Simulation summary

| Formula | System | Theory | Remark | Result |
|---|---|---|---|---|
| pristine anatase TiO₂(101) | ordered monolayer of the phosphonic acid C6H6F9O3P (R-PO(OH)2 → RPO3H* + H*, R = 1H,1H,2H,2H-perfluorohexyl, H* on a surface anion), coverage 2.07 molecules nm⁻², 2 per surface cell | BEEF-vdW on rev-vdW-DF2 geometries | this kind of calculation missed its lab check; such changes were mostly too negative | coating-induced work function change Δφ from the vacuum level shift under flat-band conditions -0.10 eV |
| bare Rh(111) | ordered monolayer of the amine C12H27N (R-NH2 → RNH2*, R = dodecyl), 4.6 molecules per nm², 2 per cell | rev-vdW-DF2 | this kind of calculation missed its lab check; such changes were mostly too negative | coating-induced work function change -3.15 eV |
| bare rutile SnO₂(110) | ordered monolayer of the phosphonic acid C7H9O3P (R-PO(OH)2 → RPO3H* + H*, R = benzyl, H* on a surface anion), coverage 4.66 molecules nm⁻², 2 per surface cell | r2SCAN+rVV10 on rev-vdW-DF2 geometries | this kind of calculation missed its lab check; sensitive to the slab's thickness; such changes were mostly too negative; not every molecule is bonded to the surface; a proton has passed between the heads, so the equation gives their average form; may be far off, as the layer closes the slab's gap | coating-induced work function change Δφ from the vacuum level shift under flat-band conditions -0.91 eV |
| 4H-SiC(0001), with one OH on each top Si atom | ordered monolayer of the aminosilane C16H34F3NSi (O-H* + R-SiMe2(NMe2) → O-SiMe2R* + HNMe2, R = 12,12,12-trifluorododecyl), 3.05 molecules per nm², 1 per cell | BEEF-vdW on rev-vdW-DF2 geometries | this kind of calculation missed its lab check; on the hexagonally stacked one of this polytype's two terraces; such changes were mostly too negative; the uncoated slab has two close forms, which differ in work function; the reference surface relaxed to a lower form | coating-induced work function change Δφ from the vacuum level shift under flat-band conditions 1.15 eV |